DFT results

Pca2_1 Hf₀.₅Zr₀.₅O₂(111) ferroelectric capacitor with Rh(111) electrodes under short-circuit boundary conditions, 6 cation planes thick, ordered alloy, fcc Rh strained to fit the film, abrupt single-domain model, polarization counted from cubic fluorite, with 1/2 F added for each outermost cation at its top interface, polarized away from the top interface, at the interface that the polarization points away from by r2SCAN+rVV10 (remark: not checked against measurements) -> distance along the interface normal from the film's last cations to the 1st electrode layer 3.50 Å, buckling of the first electrode layer 0.13 Å, area-normalized Bader charge of the adjacent half-electrode 3.04 e/nm², average net charge on the film's outermost fluorine atoms from Bader analysis -0.78 e, average net charge on the film's outermost oxygen atoms from Bader analysis -1.15 e, max. height of film F above the film's terminating cation layer 1.21 Å